formula, symmetry, case, functional, remark, result
orthorhombic Ba2MgAs2, Cmc21, electron transport, HSE06 + spin-orbit coupling, -, Seebeck coefficient at 600 K and a carrier concentration of 1e+18 cm⁻³ -509 μV/K; Seebeck coefficient at 600 K and a carrier concentration of 1e+19 cm⁻³ -314 μV/K; Seebeck coefficient at 600 K and a carrier concentration of 1e+20 cm⁻³ -142 μV/K; Seebeck coefficient at 600 K and a carrier concentration of 1e+21 cm⁻³ -59 μV/K
monoclinic HfZr2Ni3PdAs4, Pm, -, r2SCAN + spin-orbit coupling, "The undoped crystal's own electrons and holes change the coefficient by 10 μV/K or more up to 10²¹ per cm³ at 300 K, up to 10²¹ at 600 K and up to 10²¹ at 900 K, and the second set's often at heavier doping and lower temperature too. Those values, of which some even have their sign reversed, hang on the overlap, and on giving electrons and holes the same relaxation time. r2SCAN can close a real gap. HSE06 gives these bands no gap", undoped conductivity-to-relaxation-time ratio in the third most conductive principal direction at 300 K 12 ×10¹⁸ per Ω m s; undoped conductivity-to-relaxation-time ratio in the third most conductive principal direction at 600 K 14 ×10¹⁸ per Ω m s; undoped conductivity-to-relaxation-time ratio in the third most conductive principal direction at 900 K 16 ×10¹⁸ per Ω m s